Simulation summary

r2SCAN with HSE06 band edges gives a W2B/InAs(001) stack (remark: this method failed its lab check) an n-SBH of -0.36 eV and a p-SBH of 0.61 eV.
r2SCAN+rVV10 predicts that P63/mmc Ti2AlC(0001) on Pnma CaZrO3(100) has a minimum atom–atom distance between film and substrate of 2.03 Å and an interface dipole Δ of 2.24 eV.